DFT results

Formula	Space group	Theory	net magnetic moment μ [Bohr magnetons per atom]
Ni₂SeZr	P6₃/mmc	PBE	0.00